[transition-state theory on optB88-vdW//r²SCAN+rVV10] F/NH-terminated amorphous Si3N4 (4.3 F nm⁻², 4.3 NH nm⁻²), reaction Hf(NMe2)4 → Hf(NMe2)3* + NMe2* (opening one of the surface's Si-N bonds; Hf(NMe2)4 = tetrakis(dimethylamido)hafnium), lateral cell area 1.16 nm², under 10 Pa of gas (remark: r2SCAN+rVV10 missed its lab check on sticking probabilities; crowded by its periodic images; its edge-sharing tetrahedra may be unusually reactive; one patch of a glass that a learned potential made; the saddle may be that of another motion; the slab has a lower form): log10(k/s⁻¹) from the adsorbed state at 250 °C = 9.4